First-principles data

optB86b-vdW gives monolayer ZrSSe on monolayer ZrSe2, S-Zr-Se from the bottom, in AbC BcA stacking (sites lettered from the bottom, anions in capitals, strained to a common lattice) (remark: not checked against measurements; sensitive to the choice of valence shells) an E − E(AbC AbC) of 31.19 meV per unit cell and an interlayer spacing d (between the facing atomic planes) of 3.111 Å.

optB86b-vdW predicts that a bilayer of HfSSe (Se-Hf-S from the bottom) on HfSSe (S-Hf-Se from the bottom) midway between AbC AbC and AbC BcA stacking (sites lettered from the bottom, anions in capitals) (remark: not checked against measurements; sensitive to the choice of valence shells) has an E − E(AbC AbC) of 28.80 meV per unit cell and an interlayer spacing d (between the facing atomic planes) of 3.212 Å.

r2SCAN+rVV10 predicts that a parallel bilayer of CdI2-type ZnCl2 with its upper layer shifted 5/12 of the cell's long diagonal from AbC CaB stacking (sites lettered from the bottom, anions in capitals, AbC AbC is at 1/3) (remark: not checked against measurements) has an E − E(AbC AbC) of 5.46 meV per unit cell and an interlayer spacing d (between the facing atomic planes) of 3.154 Å.

r2SCAN+rVV10 predicts that a bilayer of PtSSe (Se-Pt-S from the bottom) on PtSe2 in AbC BcA stacking (sites lettered from the bottom, anions in capitals, strained to a common lattice) (remark: not checked against measurements) has an E − E(AbC AbC) of 7.90 meV per unit cell, an interlayer spacing d (between the facing atomic planes) of 3.182 Å, an out-of-plane potential difference (top minus bottom, in vacuum) of -713.9 mV, an interlayer C-mode frequency (rigid-layer approximation) of 13.0 cm-1, a rigid-layer compressional mode frequency of 26.0 cm-1 and an electron transfer from the bottom layer to the top layer of -0.54 ×10¹² cm⁻².

rev-vdW-DF2 predicts that CdCl2 on SnSe2, parallel, AbC CaB stacking (sites lettered from the bottom, anions in capitals, strained to a common lattice) (remark: not checked against measurements; sensitive to the choice of valence shells) has an E − E(AbC AbC) of 62.10 meV per unit cell and an interlayer spacing d (between the facing atomic planes) of 3.715 Å.

optB86b-vdW predicts that monolayer PtSSe on monolayer ZrS2, Se-Pt-S from the bottom, in AbC BcA stacking (sites lettered from the bottom, anions in capitals, strained to a common lattice) (remark: not checked against measurements; sensitive to the choice of valence shells) has an E − E(AbC AbC) of 24.85 meV per unit cell and an interlayer spacing d (between the facing atomic planes) of 3.070 Å.

optB86b-vdW predicts that a parallel bilayer of CdI2-type ZnBr2 on SnS2 in AbC CaB stacking (sites lettered from the bottom, anions in capitals, strained to a common lattice) (remark: not checked against measurements; sensitive to the choice of valence shells) has an E − E(AbC AbC) of 65.91 meV per unit cell and an interlayer spacing d (between the facing atomic planes) of 3.736 Å.